Simulation summary

GGA-PBEsol run on single In adatom on clean TiC(100), prior to any reaction with the substrate (remark: the same calculation in r2SCAN+rVV10 missed its lab check) finished: adsorption energy relative to the isolated gas-phase atom (positive = exothermic) = 2.28 eV